Computed values

crystal	system	method	remark	result
H-passivated Ge(100)-2×1 with each dimer atom bonded to one H	reaction Ge-H* + PCl3 → Ge-Cl* + PHCl2, slab cell with a surface area of 1.28 nm²	rev-vdW-DF2//r2SCAN+rVV10	r2SCAN+rVV10 missed its lab check on barriers	E<sub>TS</sub> − E<sub>IS</sub>, with the adsorbed state as initial state (IS) 0.98 eV; ΔE<sub>TS</sub> (vs. separated reactants) 0.70 eV
H/Si(001)-(2×1) with unrebonded SB-type steps	reaction Ge2H6(g) + H* → GeH3* + GeH4(g) (exchange with a surface group; the molecule's Ge atom gives one of its own H atoms to the leaving group, and takes the surface's) at a surface Si atom at a step's edge, lateral cell area of 4.73 nm²	r2SCAN+rVV10	not checked against measurements	surface reaction barrier from the adsorbed reactant, E<sub>act</sub> 1.54 eV; relative energy of the transition state (zero = separated reactants) 1.22 eV; reverse activation energy from the adsorbed products 1.41 eV; ΔE‡_overall, largest rise from any state to a subsequent one, desorption step included 1.54 eV
amorphous TiO2 with 4.1 OH per nm²	reaction C4H12NSi* + H2 → C4H13NSi + H* at a full inhibitor layer of bis(dimethylamino)dimethylsilane (bound by SiMe2(NMe2)2 + H* → SiC4H12N* + C2H7N; 2.0 per nm²), 1.46 nm² cell	rev-vdW-DF2//r2SCAN+rVV10	r2SCAN+rVV10 missed its lab check on layers' densities and losses; one patch of a glass that a learned potential made; the saddle covers only part of the step	E<sub>TS</sub> − E<sub>IS</sub>, with the adsorbed state as initial state (IS) 2.06 eV; ΔE<sub>TS</sub> (vs. separated reactants) 2.02 eV
β-Si3N4(0001) with 6.0 NH2 and 6.0 NH per nm²	etch step (*N)2(*NH)Si(CH3) + HF(g) + H2O(g) → (*N)2(*NH)SiF + CH4(g) + H2O(g) (HF replacing CH3, with H2O as the proton's relay), 1.50 nm² cell	HSE06-D3(BJ)//r2SCAN+rVV10 with a ωB97M-V cluster correction	r2SCAN+rVV10 missed its lab check on barriers	E(TS) − E(adsorbed reactants) 2.28 eV; transition state energy E<sub>TS</sub> referenced to the free reactants 1.08 eV; energy barrier for the reverse reaction, starting from an intermediate 3.36 eV